[hybrid DFT (HSE06)] Li6Cl2IBr3 in P1 (remark: doubtful: it includes the strain energy of another functional's geometry): ΔE_mix vs. Imm2 Li3ClI2 and Imm2 Li3ClBr2 = 3.605 meV/atom